Computed values

Task: estimate the r2SCAN result for the (110) surface of MgSc3Pd2 (space group P4/mmm) (4.7 Å film).
Answer: calculated band gap 0.00 eV

Q: What does HISS+SOC give for tetragonal zircon BVO (100) (space group I41/amd, tetragonal) (11.0 Å film)?
A: The calculated band gap is 4.02 eV.

Q: What does HSE06 give for a (001) thin film of indium monoselenide (about 9 Å thick)?
A: The calculated band gap is 0.00 eV.

Q: What does HSE06 give for ordered Sn0.2Ge0.8S0.4Te0.6 (11-20) (space group R3m, rhombohedral) (8.1 Å film)?
A: The calculated band gap is 1.32 eV.

Task: estimate the HISS result for a sheet of ScSbSe3 (space group P21/m) (1 layer).
Answer: calculated band gap 1.50 eV

Q: What does rVV10 give for InPbTe (indium lead telluride) (space group C2/m, monoclinic)?
A: The calculated band gap is 0.00 eV.

Q: What does HSEsol give for the (110) surface of Ta4NbMo5 (space group P4/mmm) (6.8 Å film)?
A: The calculated band gap is 0.00 eV.

Task: estimate the rev-vdW-DF2 result for ordered Ba0.5Sr0.5IrRh2In4 (space group P2/m, monoclinic).
Answer: calculated band gap 0.00 eV

Q: What does HSE06 give for Hf3RuPd2 (space group P4/mmm)?
A: The calculated band gap is 0.00 eV.

Task: estimate the HISS result for K2SiH6 (space group P-3m1).
Answer: calculated band gap 3.23 eV

Q: What does HSE06 give for the (101) surface plane of Ti5AlSb2 (titanium aluminum antimonide) (space group I4/mcm, tetragonal) (4.6 Å film)?
A: The calculated band gap is 0.00 eV.

Q: What does LDA give for the (100) surface plane of YGe (yttrium germanide) (space group Pnma, orthorhombic) (3.9 Å film)?
A: The calculated band gap is 0.00 eV.
In the lab, bulk YGe (Cmcm) shows a band gap of 0 eV (metallic, no gap).

Q: What does HSE06 give for the (10-10) surface plane of Sc2Co3Ga intermetallic (space group P63/mmc, hexagonal) (4.3 Å film)?
A: The calculated band gap is 0.00 eV.

Task: estimate the HSE12s result for calcium zirconate (space group R-3, rhombohedral).
Answer: calculated band gap 6.89 eV

Task: estimate the PBEsol result for cobalt monosilicide (010) (space group P21/c, monoclinic) (8.7 Å film).
Answer: calculated band gap 0.00 eV

Task: estimate the PBEsol result for Ag2SbF8 (001) (space group C2/m, monoclinic) (8.8 Å film) (remark: doubtful: the gap is so narrow that the bands may be crossed or inverted).
Answer: calculated band gap 0.09 eV